First-principles data

Calculations on Zr$_4$MnCu (P4/mmm) with SCAN+rVV10 (remark: doubtful: it includes the strain energy of another functional's geometry) yield a formation energy of -0.04 eV/atom.